Computed values

1. Sr2HfNbO6 (space group P4/mmm): vdW-DF-cx (remark: doubtful: it includes the strain energy of another functional's geometry) heat of formation -3.45 eV per atom